Calculated properties

r2SCAN predicts that the (210) face of LiMgPtAl (F4̄3m) has a γ_surf of 1.31 J/m^2.